Computed values

missing O atom with N added, near the boundary of amorphous HfO2 on amorphous In2O3, a-HfO2 side of interface 1, d = 0.0 Å; TASK (remark: one site in one model; shallow levels aren't counted; includes a wider rearrangement of the stack); preferred charge state for a Fermi level at the valence band top of amorphous In2O3 4 e; thermodynamically stable charge state for EF at the a-In2O3 CBM -1 e